First-principles data

With MACE-MPA-0 (machine-learned potential), we obtain for ScCu2 (space group #191) a volume per atom of 16.0 Å3/atom. Calculations on Li2TiN2 (space group #164) (ε = +2.4% along [1-100], all other strain components zero) with DFT (PBEsol) yield a ΔE vs. the undeformed cell of 5.380 meV atom⁻¹ and a tension-positive uniaxial stress of 8.588 GPa. With SevenNet-0 (machine-learned potential), we obtain for Cd3ZnSeTe3 (space group #160) a volume per atom of 32.9 Å3/atom. With DFT (PBEsol), we obtain for ordered Sn0.25Si0.75 (space group #164) (under 6 GPa) a volume per atom of 21.7 Å3/atom.